Simulation summary

Within r2SCAN with spin–orbit coupling, electrons in Sr3CaO4 (space group Cmmm) is found to have an absolute Seebeck coefficient S(T = 300 K) at doping level N = 1e+18 cm⁻³ of -500 uV/K, an absolute Seebeck coefficient S(T = 300 K) at doping level N = 1e+19 cm⁻³ of -308 uV/K, an absolute Seebeck coefficient S(T = 300 K) at doping level N = 1e+20 cm⁻³ of -141 uV/K and an absolute Seebeck coefficient S(T = 300 K) at doping level N = 1e+21 cm⁻³ of -38 uV/K. Positive charge carriers (holes) in Sr$_{3}$WO$_{6}$ (space group P2$_{1}$/c, monoclinic) was studied in HSE06 with spin–orbit coupling (remark: The holes are so heavy that they may hop rather than move in bands, which the calculation assumes), where its absolute Seebeck coefficient S(T = 300 K) at doping level N = 1e+18 cm⁻³ equals 774 uV/K, its absolute Seebeck coefficient S(T = 300 K) at doping level N = 1e+19 cm⁻³ equals 576 uV/K, its absolute Seebeck coefficient S(T = 300 K) at doping level N = 1e+20 cm⁻³ equals 377 uV/K and its absolute Seebeck coefficient S(T = 300 K) at doping level N = 1e+21 cm⁻³ equals 178 uV/K. Holes in Al2Te5 (space group I4/m) was studied in r2SCAN with spin–orbit coupling (remark: The undoped crystal's own electrons and holes change the coefficient by 10 μV/K or more up to 10¹⁸ per cm³ at 900 K, and the second set's often at heavier doping and lower temperature too. Those values hang on the gap, and on giving electrons and holes the same relaxation time. r2SCAN usually makes a gap too narrow. HSE06 gives these bands a gap of 1.58 eV), where its absolute Seebeck coefficient S(T = 300 K) at doping level N = 1e+18 cm⁻³ equals 646 uV/K, its absolute Seebeck coefficient S(T = 300 K) at doping level N = 1e+19 cm⁻³ equals 448 uV/K, its absolute Seebeck coefficient S(T = 300 K) at doping level N = 1e+20 cm⁻³ equals 255 uV/K and its absolute Seebeck coefficient S(T = 300 K) at doping level N = 1e+21 cm⁻³ equals 83 uV/K. Positive charge carriers (holes) in MgCuP (space group Pnma, orthorhombic) was studied in r2SCAN with spin–orbit coupling (remark: The undoped crystal's own electrons and holes change the coefficient by 10 μV/K or more up to 10¹⁸ per cm³ at 300 K, up to 10¹⁹ at 600 K and up to 10²⁰ at 900 K, and the second set's often at heavier doping and lower temperature too. Those values, of which some even have their sign reversed, hang on the gap, and on giving electrons and holes the same relaxation time. r2SCAN usually makes a gap too narrow. HSE06 gives these bands a gap of 0.50 eV), where its absolute Seebeck coefficient S(T = 300 K) at doping level N = 1e+18 cm⁻³ equals 390 uV/K, its absolute Seebeck coefficient S(T = 300 K) at doping level N = 1e+19 cm⁻³ equals 282 uV/K, its absolute Seebeck coefficient S(T = 300 K) at doping level N = 1e+20 cm⁻³ equals 105 uV/K and its absolute Seebeck coefficient S(T = 300 K) at doping level N = 1e+21 cm⁻³ equals 30 uV/K. Positive charge carriers (holes) in Cu$_{3}$NbO$_{4}$ (space group I-42m, tetragonal) was studied in r2SCAN with spin–orbit coupling (remark: The undoped crystal's own electrons and holes change the coefficient by 10 μV/K or more up to 10²¹ per cm³ at 300 K, up to 10²¹ at 600 K and up to 10²¹ at 900 K, and the second set's often at heavier doping and lower temperature too. Those values, of which some even have their sign reversed, hang on the overlap, and on giving electrons and holes the same relaxation time. r2SCAN can close a real gap. HSE06 gives these bands a gap of 1.35 eV), where its absolute Seebeck coefficient S(T = 300 K) at doping level N = 1e+18 cm⁻³ equals -38 uV/K, its absolute Seebeck coefficient S(T = 300 K) at doping level N = 1e+19 cm⁻³ equals -33 uV/K, its absolute Seebeck coefficient S(T = 300 K) at doping level N = 1e+20 cm⁻³ equals 33 uV/K and its absolute Seebeck coefficient S(T = 300 K) at doping level N = 1e+21 cm⁻³ equals 135 uV/K. Positive charge carriers (holes) in La$_{2}$Si$_{2}$O$_{7}$ (space group P2$_{1}$/c, monoclinic) was studied in r2SCAN with spin–orbit coupling, where its absolute Seebeck coefficient S(T = 300 K) at doping level N = 1e+18 cm⁻³ equals 646 uV/K, its absolute Seebeck coefficient S(T = 300 K) at doping level N = 1e+19 cm⁻³ equals 449 uV/K, its absolute Seebeck coefficient S(T = 300 K) at doping level N = 1e+20 cm⁻³ equals 259 uV/K and its absolute Seebeck coefficient S(T = 300 K) at doping level N = 1e+21 cm⁻³ equals 120 uV/K. Positive charge carriers (holes) in La$_{2}$H$_{5}$ (space group I4$_{1}$/amd, tetragonal) was studied in r2SCAN with spin–orbit coupling (remark: The undoped crystal's own electrons and holes change the coefficient by 10 μV/K or more up to 10²¹ per cm³ at 300 K, up to 10²¹ at 600 K and up to 10²¹ at 900 K, and the second set's often at heavier doping and lower temperature too. Those values, of which some even have their sign reversed, hang on the overlap, and on giving electrons and holes the same relaxation time. r2SCAN can close a real gap. HSE06 gives these bands no gap), where its absolute Seebeck coefficient S(T = 300 K) at doping level N = 1e+18 cm⁻³ equals -6 uV/K, its absolute Seebeck coefficient S(T = 300 K) at doping level N = 1e+19 cm⁻³ equals -6 uV/K, its absolute Seebeck coefficient S(T = 300 K) at doping level N = 1e+20 cm⁻³ equals -5 uV/K and its absolute Seebeck coefficient S(T = 300 K) at doping level N = 1e+21 cm⁻³ equals -2 uV/K. Positive charge carriers (holes) in Ga$_{2}$Te$_{5}$ (space group I4/m, tetragonal) was studied in HSE06 with spin–orbit coupling, where its absolute Seebeck coefficient S(T = 300 K) at doping level N = 1e+18 cm⁻³ equals 624 uV/K, its absolute Seebeck coefficient S(T = 300 K) at doping level N = 1e+19 cm⁻³ equals 426 uV/K, its absolute Seebeck coefficient S(T = 300 K) at doping level N = 1e+20 cm⁻³ equals 228 uV/K and its absolute Seebeck coefficient S(T = 300 K) at doping level N = 1e+21 cm⁻³ equals 55 uV/K.